| formula | symmetry | functional | mean atomic volume [Å3/atom] |
|---|---|---|---|
| Cl4NaNi | P-1 | r2SCAN+U+rVV10 | 21.7 |
| AgCl6CsIr | P312 | r2SCAN+rVV10 | 31.3 |